amorphous In-Zn mixed oxide with a molar In-to-Zn ratio of 2:1, O atom (neighbours Zn at 1.92 Å (which has 4 O), Zn at 1.97 Å (4 O), Zn at 2.03 Å (4 O), In at 2.22 Å (6 O); 2.7 Å from the defect) at an O vacancy holding two H (charge 0; as two H on metals; the missing O was bonded to 2 In and 2 Zn; nearest metals In at 2.1 Å, Zn at 2.2 Å, Zn at 2.3 Å, In at 2.3 Å and Zn at 3.3 Å); HSE06 ΔSCF on r2SCAN geometries (remark: not checked against measurements; a learned potential made the glass); EB(O 1s) − ⟨EB(O 1s, defect-free film)⟩ -0.31 eV